Computed values

Crystal, Space group, Theory, Remark, Hole mass (harmonic mean over directions) [m_e]
Hf3TiO8, Amm2, PBEsol, doubtful, 1.519